YRhO3 in Pnma | DFT (r2SCAN) | calculated electronic band gap 1.20 eV
L21 Co2FeGe, (111) facet | r²SCAN+rVV10 | surface energy σ 2.70 J/m^2
PbTcO3 in Imma, V(O)[0] | r²SCAN with the RPA's correction | RPA-corrected oxygen vacancy formation energy 4.37 eV
V2O3(SeO4)2 in C2/c | HSE06, of the electrons alone, at long wavelengths | optical birefringence 0.250 | refractive index (RI) 1.869
ScCoSn in Pnma | DFT (r2SCAN) | E_f -0.45 eV atom⁻¹
Y2Co2Ge2C in C2/m | DFT (r2SCAN) | E_f -0.62 eV atom⁻¹
Bi24V2O41 in P222, Co(Bi) | the study of a defect (r²SCAN, against HSE06's band edges) | defect formation energy at mid-gap under the most favorable growth conditions 0.54 eV
Lu8Bi7TaO32 in C2 | hybrid DFT (HSE06) | magnetic moment 0.00 Bohr magnetons per atom
Cu2ZnSnTe2Se2 in C2 | hybrid DFT (HSE06) | calculated smallest valence-to-conduction band separation at the same k-point 0.61 eV | calculated band gap with SOC 0.43 eV
Tl2MgSnS4 in I-42m | DFT (r2SCAN) | magnetic moment 0.00 Bohr magnetons per atom
Na2PtTe2 in Cmc21 | r²SCAN+rVV10 | D_calc 6.16 g cm⁻³ | E_compound − E_competing phases 24 meV/atom | cohesive energy Ec 3.46 eV atom⁻¹
full-Heusler Co2MnSn | r²SCAN, from the Fermi surface | average plasma frequency ωp 5.20 eV